- CaCuAu (space group P-6m2): r2SCAN meta-GGA width of the hyperbolic region 0.39 eV, mean ε2 over 800–2500 nm (interband only, no Drude term) 11
- HfNi15Sb4 (space group P4/mmm): r2SCAN meta-GGA magnetic moment per atom 0.05 μB/atom